DFT-PBEsol predicts that chromium incorporated on the tungsten sublattice (Cr_W) in WIrO₄ in Cmmm (sublattice concentration 1/4) has an electronic DOS in a window of about ±0.4 eV centered on the Fermi energy of 0.356 states/eV per atom, a spin polarization near EF of 11.11 %, a net spin magnetisation per cell of 1.632 μB and a largest single-site spin moment (m_max) of 2.327 μB. HISS predicts that a neutral hydrogen interstitial defect (Hᵢ) in La₃Ti₄O₁₂ in Amm2 (simulation box of 38 atoms) has an electronic DOS in a window of about ±0.4 eV centered on the Fermi energy of 0.207 states/eV per atom. DFT-PBEsol gives a neutral selenium-site vacancy (V_Se) (site 4 of 4) in NaTi₅Se₈ in C2/m (simulation box of 28 atoms) an electronic DOS in a window of about ±0.4 eV centered on the Fermi energy of 0.699 states/eV per atom. DFT-PBEsol predicts that Ti₁₂Hf₃In in Imm2 has an electronic DOS in a window of about ±0.4 eV centered on the Fermi energy of 1.245 states/eV per atom and an energy of mixing ΔE_mix (reference states: Ti₃In and Ti₃Hf, both in space group P63/mmc) of 21.34 meV per atom. DFT (r2SCAN) predicts that vanadium incorporated on the zirconium sublattice (4-fold site) in Zr₅Ni₄Al in P4/m (sublattice concentration 1/15) has an electronic DOS in a window of about ±0.4 eV centered on the Fermi energy of 0.722 states/eV per atom, a spin polarization near EF of 2.19 %, a net spin magnetisation per cell of 2.962 μB and a largest single-site spin moment (m_max) of 2.656 μB. hybrid DFT (HSE06) predicts that neutral antisite titanium on the hafnium sublattice (Ti_Hf) in Hf₂Ti₄In₂C in I4/mmm (simulation box of 36 atoms) has an electronic DOS in a window of about ±0.4 eV centered on the Fermi energy of 0.638 states/eV per atom. r²SCAN+D3(BJ) predicts that La₄Ti₂Zn₂Bi₃AsO₄ in Fmm2 has an electronic DOS in a window of about ±0.4 eV centered on the Fermi energy of 0.532 states/eV per atom. r²SCAN+rVV10 gives a neutral boron interstitial defect (Bᵢ) in YCu₆Ge₂ in P4/mmm (simulation box of 36 atoms) an electronic DOS in a window of about ±0.4 eV centered on the Fermi energy of 0.308 states/eV per atom. DFT (r2SCAN) gives a neutral Ge-on-Te antisite in Sc10Ge3Te3 in P-62m (32-atom cell) an electronic DOS in a window of about ±0.4 eV centered on the Fermi energy of 0.745 states/eV per atom. r²SCAN+SOC predicts that copper incorporated on the palladium sublattice (Cu_Pd) in MgPd₃Au₃ in P6₃/m (sublattice concentration 1/12) has an electronic DOS in a window of about ±0.4 eV centered on the Fermi energy of 0.321 states/eV per atom. hybrid DFT (HSE06) gives a neutral germanium-site vacancy (V_Ge) in Ba₄GeP in Fddd (simulation box of 24 atoms) an electronic DOS in a window of about ±0.4 eV centered on the Fermi energy of 0.587 states/eV per atom. r²SCAN+SOC gives Ti8In19Hg in Cmmm (remark: doubtful: the average over energy may be far from the value at the Fermi level itself, and can even change the other way) an electronic DOS in a window of about ±0.4 eV centered on the Fermi energy of 0.660 states/eV per atom.